Computed values

compound; symmetry; system; theory; computed band gap [eV]; measured
hexagonal titanium diboride; -; +2.4% uniaxial strain along [11-20]; r2SCAN meta-GGA; 0.00; unstrained TiB2 (P6/mmm): band gap = 0 eV (a metal, no gap)
beryllium silver tin selenide (BeAg2SnSe4); I-42m, #121; +2% biaxial strain in the (001) plane, other dimensions held; DFT-LDA; 0.00; -
dimanganese nitride (Mn2N); P-31m, #162; spins parallel; DFT (PBEsol); 0.00; -
hafnium germanate (HfGeO4); I-4m2, #119; on the lattice of TiGeO4; evGW0@r2SCAN; 6.71; -
lead silver tin sulfide (PbAg2SnS4); I222, #23; on the lattice of CaAg2SnS4; HSE06 hybrid DFT; 1.78; -
TaIr3Ga2; P4/mmm; at 5 GPa; HSE06 hybrid DFT; 0.00; -
magnesium lanthanum zirconium oxide (MgLa2ZrO6); R-3, #148; +1.5% biaxial strain in the (0001) plane, other dimensions held; M06-HF; 13.07; -
beryllium magnesium sulfide (BeMg3S4); I-42m, #121; -; B3LYP; 5.10; -
lithium zirconium iridium silicide (LiZrIrSi); F-43m, #216; on the lattice of LiTiIrSi; DFT (PBEsol); 1.26; -
Sc2GeO5; C2/c, #15; -; DD-r2SCANH; 7.54; -
Al4PAsSb2; Cm; -; DFT (PBEsol); 0.79; -
potassium trifluorozincate (KZnF3); Pm-3m, #221; on the lattice of KPdF3; HSE06 hybrid DFT; 5.81; -
Sb2Ga2SSe5; P-3m1, #164; -; HSE12; 0.00; -
intermetallic Ag5Al2; I4/mmm, #139; -; HSE03; 0.00; -
AgSbAs; P2_13, #198; at 1 GPa; MS1; 0.00; -
NaIBr6; P-1, #2; -; HSE06 hybrid DFT; 2.28; -